Simulation summary

When AuSb2 [Pnnm] is calculated with r²SCAN+rVV10, the E_f is -0.03 eV per atom. Experiment gives AuSb2 (Pa-3) a formation enthalpy of -19.46 kJ/mol, or -0.06723 eV/atom (298 K). When Ca₂FeCrO₅ [Pnma] is calculated with r²SCAN+U, the E_f is -2.63 eV per atom. When CaPd6Sb [P4/mmm] is calculated with r²SCAN, the E_f is -0.47 eV per atom. We ran r²SCAN on Y₂NiAuGa₄ [Amm2] and found that its E_f is -0.70 eV per atom.